| Compound | Space group | Functional | E_f [eV per atom] |
|---|---|---|---|
| Cu3AsSeS3 | R3m | DFT-r2SCAN | -0.26 |
| Zr2Pt3Al | R-3m | r²SCAN+D3(BJ) | -1.05 |